DFT results

Compound, Symmetry, Method, Result, observed
wurtzite CdTe, P63mc, PBE, C13 22.66 GPa; C33 63.48 GPa; C44 11.33 GPa; ν (Hill average) 0.333; polycrystalline P-wave velocity 3.105 km s⁻¹; transverse sound velocity v_t of the polycrystalline aggregate 1.554 km s⁻¹, "CdTe (zincblende, F-43m): Poisson's ratio = 0.41, longitudinal speed of sound = 3.35 km/s, transverse speed of sound = 1.7 km/s (300 K)"
ordered Sn0.125Si0.875C, "P3m1, trigonal", GFN1-xTB (tight binding), C13 81.83 GPa; C33 437.5 GPa; C44 98.37 GPa; ν (Hill average) 0.241; empirically predicted hardness H_V 19.01 GPa; polycrystalline P-wave velocity 9.983 km s⁻¹, -